{"formula": "Sr2Ca2Pb2P2BiSb", "sg": "Cm", "xc": "CAM-B3LYP+SOC", "remark": "doubtful: it relaxed to a cell whose proportions differ from the given one's by over 8%", "theoretical bandgap energy [eV]": 2.00}
{"formula": "Na2H2Cl3F", "sg": "No. 6", "xc": "HLE17", "average electron effective mass [m₀]": 0.56}
{"formula": "TiPd7", "sg": "No. 225", "xc": "DFT-PBEsol", "min. optical phonon freq. at Γ (imag. as negative) [cm⁻¹]": 41.68, "electron-phonon coupling strength λ": 0.288, "electron MFP at 300 K [nm]": 6.333}
{"formula": "Mn2FeGa", "sg": "No. 216", "case": "-3% (001) biaxial strain, out-of-plane dimension fixed", "xc": "DFT-PBEsol", "remark": "doubtful", "N(E) within ~0.2 eV of EF [states/eV per atom]": 1.070, "mean Fermi speed [10⁵ m/s]": 1.327, "spin polarization P close to the Fermi level [%]": 83.57, "max. atomic spin moment ms [μB]": 2.239, "strain energy per atom [meV per atom]": 28.01, "⟨σ∥⟩ (tension positive) [GPa]": -14.24}
{"formula": "TaRuCo", "sg": "No. 194", "case": "+3% axial strain in the [0001] direction", "xc": "DFT (LDA)", "theoretical bandgap energy [eV]": 0.00}
{"formula": "KLiBe2P2", "sg": "P-3m1", "xc": "PET-MAD-S 1.6 (machine-learned potential)", "elastic tensor component C44 [GPa]": 27.17, "isotropic Poisson ratio (VRH)": 0.192, "polycrystalline P-wave velocity [km/s]": 7.557, "isotropic aggregate VS [km/s]": 4.665, "Debye temperature derived from elastic moduli [K]": 592.6}
{"formula": "YMgPd6", "sg": "No. 123", "xc": "DFT-PBEsol", "remark": "without LO-TO splitting", "highest phonon wavenumber at q = 0 (without LO–TO splitting) [cm⁻¹]": 264}
{"formula": "TaWMo2N4", "sg": "No. 164", "case": "under 3 GPa pressure", "xc": "DFT-PBEsol", "phonon-induced electrical resistivity parallel to the basal plane at 300 K [μΩ-cm]": 10.46, "phonon-limited resistivity along the c axis at 300 K [μΩ-cm]": 46.50, "electron-phonon coupling strength λ": 0.610, "electron MFP at 300 K [nm]": 6.288}